{"compound": "amorphous InGaZnO4 (cooled at 3 K/ps)", "system": "Zn atom (bonded to 4 O; 3.34 Å from the defect) at an O vacancy holding two H (charge 0; as two H on metals; the missing O was bonded to 3 In and 1 Zn; nearest metals Zn at 1.9 Å, In at 2.2 Å, In at 2.2 Å, In at 2.3 Å and Ga at 3.1 Å)", "method": "r2SCAN", "remark": "such values missed their lab check; a learned potential made the glass", "⁶⁷Zn NMR quadrupolar coupling parameter C_Q [MHz]": 15.8, "ηQ": 0.56}
{"compound": "amorphous In-Zn-O with In:Zn = 1:3", "system": "Zn atom (bonded to 5 O at 1.96 to 2.39 Å), pristine structure from quench run 2", "method": "LAK on r2SCAN geometries", "remark": "such values missed their lab check; a learned potential made the glass", "⁶⁷Zn NMR quadrupolar coupling parameter C_Q [MHz]": 21.5}